First-principles data

1. a free-standing (110) film of 4 cation layers cut from non-polar orthorhombic (Pbcn) ZrO2, indexed on a 5.0 × 5.6 × 5.2 Å cell, bare: HSE06 on r2SCAN+rVV10 geometries (remark: not checked against measurements; the Pbcn crystal isn't quite a minimum; it may have no barrier to the lower form; only metastable; the k-mesh can miss a band edge) electron affinity from the bulk CBM, averaged over both surfaces 1.05 eV